Pb<sub>2</sub>PtS<sub>2</sub>Se in C2/c | DFT (PBEsol) | average of the 6 shortest interatomic distances from the Pt site: 2.557 Å